Simulation summary

1. c-indium oxide, W–vacancy complex (W(In)–V(In)), charge +1, spin 1/2, on the In site with 6 O at a mean 2.18 Å and the In site with 6 O at a mean 2.19 Å, about C1 symmetry, nucleus: In with 6 O at 2.07 to 2.30 Å, 2.3 Å from the atom with the most spin: PBEsol on HSE06 geometries (remark: this charge is never the stable one; the isotropic part lacks core polarization) isotropic part of the ¹¹⁵In hyperfine interaction -138 MHz, anisotropic ¹¹⁵In hyperfine interaction constant b (A∥ = a + 2b) -2.16 MHz
2. P substituting for Ti in amorphous Ti₃₈B₂₅N₃₇, unweighted average over sites: RPBE on r2SCAN geometries (remark: not checked against measurements; a learned potential made the glass; some hops don't start from their lowest state; sites were chosen for an easy hop of the host's atom) activation barrier for a jump into an adjacent vacant Ti site 1.14 eV
3. clean Rh(111) surface, N atom (bonded to H and 2 C, and to Rh of the surface) of intact adsorbed HNEt2, adsorbed at an areal density of 1.01/nm²: RPBE ΔSCF on r2SCAN+rVV10 geometries (remark: not checked against measurements) core-level N 1s binding-energy shift (relative to N bonded to H and 2 C in gaseous HNEt2, after adding the adsorbate-free surface's work function) 0.21 eV
4. tantalum nitride (TaN) in P6̄m2, interstitial P atom (Pᵢ), host N forced off its site and replaced there by P, exposed to 1 bar P2 gas, compound formation suppressed: PBEsol on rescaled r2SCAN geometries (remark: not checked against measurements; the small cell strains the interstitial, raising its energy) log10 of the equilibrium concentration of dissolved P in atoms per host atom at 100 °C -86.9, log10 of the equilibrium concentration of dissolved P in atoms per host atom at 400 °C -50.3, log10 of the equilibrium concentration of dissolved P in atoms per host atom at 800 °C -33.2